First-principles data

Meep, on r2SCAN+rVV10 gives Nb5Al2C3 [R-3m] a wire-grid polarisation extinction ratio for 193 nm light of 24.2 dB and a wire-grid polarizer transmittance at 193 nm of 32 %.

Meep, on r2SCAN with the gap of HSE06 predicts that α-SrSiO3 [C2/c] has a wire-grid polarisation extinction ratio for 193 nm light of 0.0 dB and a wire-grid polarizer transmittance at 193 nm of 96 %.